First-principles data

## K2Cu(SO4)Cl2 (space group Pnma)
DFT (r2SCAN) results
remark: without LO-TO splitting
maximum zone-center phonon frequency (no LO-TO splitting): 1198 1/cm

## hexagonal Ba3Ir(CN)3 (space group P6_3/m)
DFT (r2SCAN) results
remark: without LO-TO splitting
maximum zone-center phonon frequency (no LO-TO splitting): 1780 1/cm

## monoclinic Ca3Cu3(PO4)4 (space group P2_1/c)
DFT (r2SCAN) results
remark: without LO-TO splitting
maximum zone-center phonon frequency (no LO-TO splitting): 1162 1/cm

## antifluorite potassium selenide
r²SCAN+rVV10 results
remark: without LO-TO splitting
maximum zone-center phonon frequency (no LO-TO splitting): 130 1/cm

## rhombohedral barium hexafluoroplatinate (BaPtF6) (space group R-3m)
DFT (r2SCAN) results
remark: has imaginary modes; without LO-TO splitting
maximum zone-center phonon frequency (no LO-TO splitting): 605 1/cm

## orthorhombic LaMnN2 (space group Pmmn)
DFT (r2SCAN) results
remark: without LO-TO splitting
maximum zone-center phonon frequency (no LO-TO splitting): 628 1/cm

## ScCr(BO3)2 (space group R-3)
r²SCAN+U results
remark: without LO-TO splitting
maximum zone-center phonon frequency (no LO-TO splitting): 1247 1/cm

## rhombohedral Ca3Sc2(SeO3)6 (space group R-3c)
DFT (r2SCAN) results
remark: without LO-TO splitting
maximum zone-center phonon frequency (no LO-TO splitting): 867 1/cm

## monoclinic zirconium phosphate sulfate (Zr2(PO4)2(SO4)) (space group Cc)
DFT (r2SCAN) results
remark: without LO-TO splitting
maximum zone-center phonon frequency (no LO-TO splitting): 1260 1/cm

## trigonal BaAgRhF6 (space group P312)
DFT (r2SCAN) results
remark: has imaginary modes; without LO-TO splitting
maximum zone-center phonon frequency (no LO-TO splitting): 527 1/cm

## monoclinic GaV2O6 (space group Cm)
r²SCAN+U results
remark: has imaginary modes; without LO-TO splitting
maximum zone-center phonon frequency (no LO-TO splitting): 989 1/cm

## orthorhombic BaBi2Te4 (space group Cmcm)
r²SCAN+rVV10 results
remark: has imaginary modes; without LO-TO splitting
maximum zone-center phonon frequency (no LO-TO splitting): 137 1/cm

## rhombohedral AlRuF6 (space group R-3)
DFT (r2SCAN) results
remark: without LO-TO splitting
maximum zone-center phonon frequency (no LO-TO splitting): 659 1/cm

## monoclinic Sr3ZnIrO6 (space group C2/c)
PBEsol+U results
remark: without LO-TO splitting
maximum zone-center phonon frequency (no LO-TO splitting): 655 1/cm

## elpasolite Cs2NaBiF6 (space group Fm-3m)
DFT (r2SCAN) results
remark: without LO-TO splitting
maximum zone-center phonon frequency (no LO-TO splitting): 452 1/cm

## orthorhombic zinc metatitanate (ZnTiO3) (space group Cmc2_1)
DFT (r2SCAN) results
remark: without LO-TO splitting
maximum zone-center phonon frequency (no LO-TO splitting): 774 1/cm